Within PBE0-D3(BJ)//ωB97X-D3(BJ), GeH₃Cl → GeH₃ + Cl (gas phase) (remark: not checked against measurements) is found to have a bond dissociation energy (BDE) at 0 K of 4.07 eV.

the gas-phase reaction GeMe3F → GeMe2F + Me was studied in a collision-limit estimate on CCSD(T)//PBE0-D3(BJ) (remark: not checked against measurements), where its upper bound on log10(k∞/s⁻¹) at 200 °C equals -19.2, its upper bound on log10(k∞/s⁻¹) at 300 °C equals -12.6 and its upper bound on log10(k∞/s⁻¹) at 400 °C equals -7.9.

the loss of one H atom from adsorbed CH₃NHCHCH to the Co/Si-terminated CoSi(100) surface, leaving CH₃NCHCH* and H* was studied in optB88-vdW//rev-vdW-DF2 (remark: not checked against measurements), where its ΔE_rxn (species adsorbed separately) equals -0.02 eV.

Be/Hf co-doped zinc-blende AlN (16.7% Be and 16.7% Hf, as fractions of cation sites) (stress-free, one quasi-random Al32Be8Hf8N48 cell) was studied in HSE06 on r²SCAN+rVV10 geometries (remark: not checked against measurements), where its valence band offset relative to the wurtzite phase (anion-aligned) equals -0.49 eV and its E_CBM − E_CBM(wurtzite), aligned at the anions equals -0.64 eV.

Within HSE06 on r²SCAN geometries, an O atom (bonded to 1 In and 3 Zn; 3.21 Å from the defect) at an O vacancy (charge 0; the missing O was bonded to 4 Zn; nearest metals Zn at 1.6 Å, Zn at 1.7 Å, Zn at 1.8 Å, Zn at 1.9 Å and Zn at 2.7 Å) in amorphous indium gallium zinc oxide with an atomic ratio of In:Ga:Zn = 1:3:6 (remark: such values missed their lab check; a learned potential made the glass) is found to have a ¹⁷O quadrupolar coupling constant C_Q of 2.66 MHz.

Within ωB97M-V//ωB97X-D3(BJ), gaseous AsF (name: arsenic monofluoride) is found to have an As 4p contribution to the orbital from which the electron is removed in vertical ionisation of 90 %, a F 2p contribution to the orbital from which the electron is removed in vertical ionisation of 8 % and a root-mean-square orbital radius r_rms of the electron removed by vertical ionization of 1.5 angstrom.

Within r²SCAN+rVV10, the reaction SiHCl3(g) → SiHCl2* + Cl* (dissociative adsorption) at two neighbouring rebonded atoms at a step's foot (bare Ge and bare Ge) on otherwise H-covered Si(001)-2×1 with rebonded SB steps (4.73 nm² cell) is found to have a Si–Ge distance for the bond formed in the reaction, in the product of 2.38 angstrom and a Cl–Ge distance for the bond formed in the reaction, in the product of 2.19 angstrom.

Within r²SCAN, the Oᵢ-Oᵢ complex in diamond cubic silicon (Fd-3m) (charge 0, Cs symmetry, local vibrational mode: the 4th highest of 4) is found to have a ¹⁶O → ¹⁸O isotope shift of the harmonic frequency (both defect O atoms substituted) of -7.4 1/cm.

Within LDA on r²SCAN+rVV10 geometries, a free-standing (112) slab of tetragonal (P42/nmc) HfO₂ with 8 cation layers (indexed on a 3.6 × 3.6 × 5.2 Å cell, at -1.5% biaxial strain, bare) (remark: not checked against measurements; it may have no barrier to the lower form; only metastable) is found to have a surface energy γ (mean of both faces, relative to the equally strained crystal) of 1.91 J m⁻², a total energy referenced to the zero-strain bulk monoclinic phase (space group P21/c) of 641.4 meV per cation and a magnitude of the vacuum-level offset between the two faces of 0.00 eV.

Within B2GP-PLYP-D3(BJ)//ωB97X-D3(BJ), TaF₅(PH₃) → TaF₄(PH₃) + F (gas phase) (remark: not checked against measurements) is found to have a bond dissociation energy (BDE) at 0 K of 6.22 eV.

the formation of Ta(CH₃O)N* and CH₃OH* from Ta(CH₃O)₂N* and H* on the nitrogen-terminated (10-11) facet of ε-TaN was studied in harmonic transition-state theory on RPBE//rev-vdW-DF2 (remark: the saddle is only one stage's, and another may be higher; DFT didn't follow the whole path), where its log10 of the site-normalized forward rate constant in s⁻¹ at unit coverages, 200 °C equals -11.3, its log10 of the site-normalized forward rate constant in s⁻¹ at unit coverages, 300 °C equals -6.9, its log10 of the site-normalized forward rate constant in s⁻¹ at unit coverages, 400 °C equals -3.8 and its base-10 logarithm of the per-site reverse rate constant in s⁻¹ at 300 °C and unit coverages equals 7.2.

the gas-phase dissociative ionization e⁻ + GaMe2(PH3) → GaMe(PH3)⁺ + CH3 + 2 e⁻ was studied in r²SCAN-D4//ωB97X-D3(BJ) (remark: not checked against measurements), where its reaction threshold energy from thermochemistry at 0 K equals 8.43 eV.

Within GGA-PBEsol, Cu substituting for Si at the (211) twin boundary in C11b WSi2 (one solute atom per 0.85 nm²) (remark: not checked against measurements) is found to have a segregation energy at the most stable site, relative to a substitutional site in bulk WSi₂ (negative = favorable segregation) of -0.58 eV.

Within scalar-relativistic CCSD(T), the arsenic–bromine neutral-atom pair in isolation (lowest electronic state found, head-on collision, by centre-of-mass energy) (remark: not checked against measurements) is found to have a r_min at 1 eV of 1.809 angstrom, a r_min at 3 eV of 1.727 angstrom, a r_min at 10 eV of 1.564 angstrom, a r_min at 30 eV of 1.350 angstrom, a r_min at 100 eV of 1.071 angstrom and a r_min at 300 eV of 0.824 angstrom.

Within r²SCAN, a-SiO₂/a-InGaZnO₄ interface with a nearby oxygen vacancy (2.2 Å into the amorphous InGaZnO4 from interface 2, at a site bonded to 1 Ga + 2 Zn, Fermi level at the VBM of amorphous InGaZnO4, against O2 molecules) (remark: one site in one model; not checked against measurements) is found to have a ΔE_f, charge state +1 of 2.66 eV and a ΔE_f, charge state 0 of 3.83 eV.

the first transition state in the aqueous cleavage of the Zr-O bond of Zr(OH)3-OSi(OH)3 (a cluster model of a silicate of Zr) by HF2⁻ (3 further explicit waters, etchant at 1 mol/L, a path on which the metal first binds the new group; at this point: Zr-F forms) was studied in ωB97M-V/SMD//B3LYP-D4, where its Wiberg bond index (WBI) for the Zr-O bond to the departing group equals 0.70, its IAO charge on the central Zr atom equals 1.74 e, its IAO-derived partial atomic charge on the O being displaced equals -0.98 e and its forming-bond Zr–F Wiberg index equals 0.09.

Within LAK with a full core hole on r²SCAN geometries, an O atom (neighbours Ga at 1.81 Å (which has 4 O), Ga at 1.82 Å (4 O), Zn at 1.98 Å (4 O)) in amorphous In-Ga-Zn oxide (In:Ga:Zn = 1:2:1) (defect-free, quenched sample 4, 1 eV broadening, energy scale calibrated to ZnO's measured peak) (remark: such values missed their lab check; a learned potential made the glass) is found to have an O K-edge onset energy (σ = 0.25 Mb) of 532.75 eV, a normalized first moment of the O K-edge XAS spectrum over 528–548 eV of 538.79 eV and a photon energy at the only peak of the oxygen K-edge X-ray absorption spectrum of 537.0 eV.

Within optB88-vdW//r²SCAN+rVV10, RuO4 adsorbed on a full inhibitor layer of (dimethylamino)dimethyl(octyl)silane (bound by SiMe2(nOct)(NMe2) → SiC12H28N* + ½ H2; 1.3 per nm²) on clean Cu(111) surface (1.48 nm² cell) (remark: not checked against measurements) is found to have an E_ads of the molecule (negative = bound) of -3.08 eV.

Sb_4 adsorbed on a 2D h-BN monolayer (lowest flat-lying form) was studied in r²SCAN+rVV10, where its shortest Sb-Sb internuclear distance in the cluster equals 2.77 angstrom, its d_min(N_surf) equals 3.54 angstrom, its net Bader charge of the cluster equals 0.05 e, its μ_spin(cluster), Hirshfeld equals 0.0 Bohr magnetons and its cluster–support adhesion energy, E_adh (gas-phase cluster fixed in the adsorbed geometry as reference, positive for binding) equals 0.55 eV.

Within r²SCAN+rVV10 on rescaled rev-vdW-DF2 geometries, Mg-doped Ta(110) (one substitutional dopant, site 2.2 Å below the surface) (remark: the same calculation in rev-vdW-DF2 missed its lab check on pure metals; run without spin, though it may be magnetic) is found to have a substitution energy of Mg for Ta relative to bulk Mg and bulk Ta of 1.38 eV and a ΔE_seg (this site minus the equivalent site at 4.6 Å depth) of 0.29 eV.

Heusler Ni₂NbGa (Fm-3m) (r2SCAN structure) was studied in r²SCAN + spin-orbit coupling + Boltzmann transport with a constant mean free path (remark: the same calculation in r2SCAN missed its lab check; the lattice has imaginary phonons at 295 K in one or more functionals), where its ordinary Hall effect (OHE) coefficient at 295 K (weak field, negative for electrons) equals 3.01 ×10⁻¹⁰ m³/C.

The Hᵢ defect in cubic diamond (carbon) (in its lowest form at each charge) was studied in HSE, where its (0/+1) donor level above the valence band equals 1.58 eV, its pressure coefficient of the (+1/0) transition level relative to the valence band maximum equals 9 meV/GPa and its pressure coefficient of E_C − ε(+1/0) equals -4 meV/GPa.

the Σ19 (116)[1-10] symmetric tilt grain boundary in rock-salt TiN was studied in r²SCAN, where its shortest nitrogen-nitrogen distance equals 2.82 angstrom, its closest N-Ti approach equals 1.86 angstrom and its shortest titanium-titanium distance equals 2.85 angstrom.

Within scalar-relativistic LDA, the nickel–tungsten neutral-atom pair in isolation (lowest electronic state found, relative to the separate atoms) (remark: not checked against measurements) is found to have a potential energy of interaction with the atoms 0.8 Å apart of 393.8 eV and a potential energy of interaction with the atoms 0.9 Å apart of 225.9 eV.

Within HSE06 on r²SCAN+rVV10 geometries, Bi-doped monoclinic ZrO₂ (P21/c) with Bi on 12.5% of cation sites and charge-compensating vacancies on 3.12% of O sites (stress-free, one quasi-random Zr28Bi4O62 cell) (remark: not checked against measurements; the monoclinic phase is strongly distorted) is found to have a calculated E_gap (counting any defect levels) of 3.60 eV.

Within r²SCAN, the As_Si-Oᵢ complex in 4H-silicon carbide (4H polytype, charge +1, C1 symmetry, local vibrational mode: the only one, an asymmetric C-O-Si stretch) is found to have an isotopic shift in harmonic frequency when the defect's ¹⁶O is replaced by ¹⁸O of -44.0 1/cm and a Δν_harm (¹²C→¹³C, one C at 1.38 Å from defect O) of -17.0 1/cm.

Within rev-vdW-DF2, SiCl₃N(C(CH₃)(NCH₃))(CH₃)_ad → Me-amd_ad + SiCl₃_ad at the (011) surface of IrSi (Si-terminated, axis convention b < a < c) (Me-amd: N,N'-dimethylacetamidinate) (remark: this method missed its lab check; a lower, chelated state may have been missed; only an estimate, as no saddle converged) is found to have a barrier height from the adsorbed reactant to the transition state of 0.64 eV.

Within r²SCAN+rVV10, polar orthorhombic (Pca21) Hf0.5Zr0.5O2 with Si on 9.38% of the cation sites (stress-free, one quasi-random Zr15Hf14Si3O64 cell, single domain, axis 1 the long one and 3 along the polarization as counted from fluorite) (remark: functionals disagree widely) is found to have an electronic (clamped-ion) part of the piezoelectric coefficient e33 of 0.50 C m⁻² and an internal-strain term of e33 of -3.82 C m⁻².

Within B2GP-PLYP-D3(BJ)//ωB97X-D3(BJ), gaseous SiCl (name: chlorosilylidyne radical) (remark: not checked against measurements) is found to have a vertical IE of 7.39 eV, a vertical first electron affinity of 0.99 eV and a vertical detachment energy (VDE) of the anion of 1.31 eV.

Within r²SCAN, one added water molecule (whole or as two hydroxyls) in amorphous Ga-Zn oxide (Ga:Zn = 2:1) (charge 0, as two hydroxyls, with O bonded to Zn at 1.99 Å, Zn at 2.00 Å, Zn at 2.18 Å, and O bonded to Zn at 2.01 Å, Zn at 2.04 Å, Ga at 2.12 Å) (remark: a learned potential made the glass) is found to have a largest harmonic vibrational wavenumber with only the defect atoms free to move of 3404 1/cm and a mean atoms-in-molecules (AIM) charge of that oxygen of -1.29 e.

Within PBE0-D3(BJ) on r²SCAN+rVV10 geometries, one H2O molecule in amorphous phase of TiO₂ (at one cell's lowest site, centred 2.31 Å from the nearest atom of the undisturbed glass, closest contact H to O 1.58 Å) (remark: not checked against measurements; a learned potential made the glass; for the intact gas, which may also react with the glass) is found to have an E(host + dissolved gas) − E(host) − E(free gas) of -0.74 eV.

Within ωB97M-V//ωB97X-D3(BJ), gas-phase fragmentation of the TeH(NCO)⁻ anion to Te(NCO)⁻ and atomic hydrogen (remark: not checked against measurements) is found to have a dissociation energy (T = 0 K) of 1.72 eV.